| Compound | System | Functional | Remark | Result |
|---|---|---|---|---|
| amorphous HfO2 with 6.7 OH per 100 Å², then with 0.8 OH per 100 Å² replaced by Br | recoil ejection of HfBr from the surface, HfBr with 6 Hf-O bonds to the surface given a translational kick straight out along the normal, its Hf starting 2.37 Å under the highest atom, in a 1.19 nm² cell at 0 K | r²SCAN molecular dynamics | not checked against measurements; it probably comes clear as an ion, and the cost of making it neutral is counted; may be off, as the trajectory didn't conserve energy well; a learned potential made the glass | estimated asymptotic outward kinetic energy of HfBr(OH)4 for an initial recoil energy of 15.79 eV 0.70 eV |
| 1.5% biaxially compressed SiO2/Si(001) | O atom (bonded to 2 Si at 1.62 to 1.64 Å with an angle of 131°; 2.5 Å from the defect's centre; 2.9 Å into the amorphous SiO2 from the interface) at an O vacancy (charge 0; 2.7 Å into the amorphous SiO2 from the interface) in a stack | HSE06 | one small model of the interface | ground-state intrinsic atomic orbital charge q_IAO of O -0.92 e |